First-principles data

optB86b-vdW run on Li(NH3)Br (space group P21) finished: V/N = 13 A^3/atom
r2SCAN+rVV10 run on cesium thallium tantalum sulfide Cs2TlTaS4 (space group P21212) finished: V/N = 33 A^3/atom
r2SCAN+rVV10 run on Ca(OH)2·H2O (space group P21/m) finished: V/N = 9 A^3/atom
r2SCAN+rVV10 run on Cs1 S4 Sb2 (space group P-1) finished: V/N = 28 A^3/atom